Q: What does r2SCAN give for HfZr2Co3Zn3In3 in No. 44?
A: The maximum zone-centre phonon frequency ω_max of the modelled cell is 231.4 cm^-1 and the enthalpy of mixing ΔH_mix from the F-43m end members ZrCoZnIn and HfCoZnIn is -0.406 meV/atom.

Q: What does r2SCAN give for Fr2MnI2Cl4 in I4/mmm?
A: The maximum zone-centre phonon frequency ω_max of the modelled cell is 341.7 cm^-1 and the highest spin moment of any atom is 3.274 μ_B.